Computed values

| Compound | Symmetry | Functional | Remark | Result |
|---|---|---|---|---|
| Cs1 Li1 O1 | Pnma, no. 62 | HSE06+D3 | - | calculated minimum direct band gap 4.05 eV; calculated density 4.79 g cm⁻³; ΔE vs. competing phases 55 meV/atom |
| Cl2 F6 Na3 Ta1 | P2_1, no. 4 | r2SCAN+rVV10 | - | calculated minimum direct band gap 4.01 eV |
| Ca3 N8 Nb2 Zr2 | C2, no. 5 | HSE06 | - | calculated minimum direct band gap 2.42 eV |
| AlAsO4 | R32 | HSE06 | - | calculated minimum direct band gap 5.29 eV |
| Cs2 F4 Pt1 | P4/mmm, no. 123 | HSE06 | - | calculated minimum direct band gap 4.43 eV |
| Er2 F3 La1 S3 | P4/nmm, no. 129 | HSE06 | 4f levels left out | calculated minimum direct band gap 1.80 eV |
| Ca1 I1 O2 Sb1 | Cmcm, no. 63 | PBEsol | - | calculated minimum direct band gap 3.10 eV |
| PdS6Cl2 | Cmce | HSE06 | - | calculated minimum direct band gap 1.81 eV |